First-principles data

PBEsol predicts that the band of the bend of CH bonded to two C and Hf (the 5th highest in wavenumber of 7 such; one mode per cell) at the reacting site after the step O-H* + Hf(MeCp)2Me(OMe) → O-Hf(MeCp)Me(OMe)* + MeCpH on hydroxylated (101) face of α-cristobalite SiO₂ with 4.9 OH nm⁻² present as single silanols (1.6 nm² supercell) (remark: such values missed their lab check in r2SCAN+rVV10; the product may have lower forms) has a harmonic vibrational frequency of 881 cm⁻¹.
DD-PBE0 on HSE06 geometries predicts that a pair made of As replacing N and Mn replacing Ga in alpha-GaN (charge -1, spin 5/2, about C3v symmetry, nucleus: Ga with 4 N at 1.90 to 1.96 Å, 3.23 Å from the atom with the most spin, mean of 6 alike) has a nuclear quadrupole coupling constant (NQCC) of gallium-69 of -15.5 MHz and a spin density integrated over the atom's Voronoi cell of 0.010 electrons.
r2SCAN gives a pair made of La replacing Hf and a Cu interstitial in baddeleyite-type HfO₂ (charge state +2) (remark: such values missed their lab check) an initial-state O 1s BE shift vs. pristine bulk (one atom, 5.4 Å from defect center) of 0.62 eV.
B2GP-PLYP-D3(BJ)//ωB97X-D3(BJ) gives the gas-phase dissociative electron attachment e⁻ + BCl2(hfac) → BCl2⁻ + hfac (hfac: hexafluoroacetylacetonato) (remark: not checked against measurements) a thermochemical threshold E_th(0 K) of 4.36 eV.
rev-vdW-DF2 predicts that the band of the antisymmetric deformation of CH3 bonded to O (2 modes per cell) at the reacting site before the step OMe* + H* → MeOH (earlier: MeOH dissociates at a bond to H) on bare Ir(111) (1.0 nm² cell) (remark: not checked against measurements) has an infrared intensity I_⊥ (per cell, field perpendicular to the surface plane) of 1.3 km/mol.
ωB97M-V/SMD//B3LYP-D4 predicts that Si–Si bond rupture in aqueous medium with OH⁻ as the etching species (silicon represented by the cluster SiH(SiH₃)₂–SiH₃) (4 additional explicit water molecules, 1 M etchant, associative mechanism) (remark: this method missed its lab check; the change with temperature is unreliable) has a free energy of activation ΔG_act (80 °C, max. rise from reactants or any prior minimum) of 66.5 kJ/mol and a log10 of the reaction rate per bond in 1/s from the Eyring equation at 80 °C with 1 M etchant of 3.0.
DLPNO-CCSD(T)/CBS//B3LYP-D4 plus ωB97M-V/SMD solvation predicts that Si-O bond breaking by HF₂⁻ in the water-solvated Si(CH₃)(OH)₂-OSiH₃ cluster model of a low-permittivity organosilicate (2 additional explicit water molecules, 1 M etchant, associative mechanism) (remark: this method missed its lab check) has a free energy of activation ΔG_act (25 °C, max. rise from reactants or any prior minimum) of 59.3 kJ/mol and a log10 of the reaction rate per bond in 1/s from the Eyring equation at 25 °C with 1 M etchant of 2.4.
rev-vdW-DF2 with HSE06 band edges gives vanadium (V, which isn't a vacancy) on Ge's site in alpha-GeSe [Pnma] (with the pure elements as reservoirs) (remark: not checked against measurements) a formation energy with the Fermi level at midgap of 0.38 eV and a ground-state defect charge for E_F − E_V = E_g/2 of 0.00 e.
optB88-vdW//rev-vdW-DF2 gives Me-amd adsorbed on Co(0001) (Me-amd: N,N'-dimethylacetamidinate) (remark: the same calculation in rev-vdW-DF2 missed its lab check) a ΔE_form with CH₄, NH₃ and H₂ gases as the energy reference of 3.04 eV.
HSE06 gives Y replacing Ga in cubic Ga₃AlP₄ [No. 215] (alloy with ordered site occupancies) a shortest Y–P separation, defect charge 0 of 2.63 Å and a distance of the Y atom from the lattice site, charge 0 of 0.04 Å.
r2SCAN ΔSCF on HSE06 geometries predicts that an O atom (bonded to 1 Zn at 2.03 Å and 2 In at 2.09 to 2.10 Å; 2.6 Å from the defect's centre; 3.1 Å into the amorphous InGaZnO4 from the interface) at a Ga vacancy with added H (charge 0; 1.3 Å into the amorphous InGaZnO4 from the interface) in a stack of amorphous SiO₂ on an amorphous InGaZnO₄ substrate (structural model 2) (remark: atoms' shifts narrowly missed their lab check; one small model of the interface; includes a wider rearrangement of the stack; atoms move off their sites) has an O 1s binding energy shift with respect to the same atom without the defect of -0.31 eV.
r2SCAN predicts that a Ga atom (with a share of the trapped electrons; neighbours O at 1.88, 1.93 and 1.98 Å; H at 2.05 Å; nearest metal Ga at 2.42 Å; 1.47 Å from the defect) at an O vacancy holding one H (charge -1; as H on metal; the missing O was bonded to 3 Ga; nearest metals Ga at 1.5 Å, Ga at 1.7 Å, Ga at 2.1 Å, Zn at 3.6 Å and Ga at 3.6 Å) in a-Ga-Zn-O (cation ratio Ga:Zn = 2:1) (remark: not checked against measurements; a learned potential made the glass; metals trap two of the electrons; without the cell's charged background, about 0.2 eV higher per unit of positive charge; with the core hole its sign may differ) has a Ga 1s BE shift (initial state only) vs. mean Ga BE of the defect-free film of 0.04 eV and a Ga 1s binding energy shift in the initial-state approximation, relative to the same atom without the defect of -0.40 eV.
r2SCAN-D4/SMD//B3LYP-D4 with no outer waters and a literature proton hydration energy predicts that the reaction [Zn(C₃H₄N₂)₂(H₂O)₄]²⁺ ⇌ [Zn(C₃H₄N₂)₂(OH)(H₂O)₂]⁺ + H₂O + H⁺ in aqueous solution (ligand, in any protonation state: pyrazole) (remark: the same calculation in ωB97M-V/SMD missed its lab check; the method's mean absolute error on like measurements is 4.0 log units) has a pKa value at 25 °C of 8.1.
HSE06 gives polar orthorhombic Hf₀.₅Zr₀.₅O₂ (space group Pca2_1) with 6.25% of the cations replaced by Mg and 12.5% by Ta (stress-free, Hf₁₃Zr₁₃Ta₄Mg₂O₆₄ SQS supercell, one configuration) (remark: not checked against measurements) an average high-frequency dielectric constant ε_∞ of 4.56.
optB88-vdW//rev-vdW-DF2 predicts that the reaction Al(Me-amd)I* → AlI* + Me-amd* on Al-terminated Ni2Al3(10-11) (Me-amd: N,N'-dimethylacetamidinate) (remark: the same calculation in rev-vdW-DF2 missed its lab check) has an activation energy from the adsorbed reactant of 0.78 eV.
HSE06 on r2SCAN geometries gives the Se vacancy at the Se core of the 30° Shockley partial in ZnSe [F-43m] (Burgers vector 1/6⟨112⟩, line along ⟨110⟩, glide plane (111), lowest core structure found, one defect per 16.0 Å of line) (remark: the same calculation in r2SCAN missed its lab check in Si; includes the potential of a charged line, which depends on the cell) a binding energy to the dislocation (positive = attractive) at a Fermi level 1.03 eV above the VBM of 2.31 eV and a binding energy to the dislocation (positive = attractive) at a Fermi level 2.31 eV above the VBM of 1.36 eV.